* Sr3CaO4 (space group Pm-3m): HSE bulk modulus 97 GPa
* monoclinic TaPt2Se3Te3 (space group No. 8): GGA-PBEsol bulk modulus 33 GPa
* NbMoCr2C2 (space group P4mm): MACE-MPA-0 (machine-learned potential) bulk modulus 305 GPa
* ZrPdIn2 (space group P4/mmm): GGA-PBEsol bulk modulus 119 GPa
* rhombohedral BeCd3Te3Se (space group No. 160): PET-MAD-S 1.6 (machine-learned potential) bulk modulus 44 GPa
* cubic SrNiSi (space group No. 198): SevenNet-0 (machine-learned potential) bulk modulus 70 GPa
* orthorhombic Hg4S3Te (space group No. 31): PET-OMat-S (machine-learned potential) bulk modulus 44 GPa
* tetragonal Ta2NbWC4 (space group No. 99): PET-OMAD-S (machine-learned potential) bulk modulus 310 GPa
* tetragonal V2CoPd (space group No. 123): GGA-PBEsol bulk modulus 235 GPa
* cubic Nb3V (space group No. 225): GGA-PBEsol bulk modulus 182 GPa
* Sr2CaCr3Ni3P6 (space group F222): MACE-MPA-0 (machine-learned potential) bulk modulus 66 GPa
* tetragonal BaAg3In4 (space group No. 123): GGA-PBEsol bulk modulus 55 GPa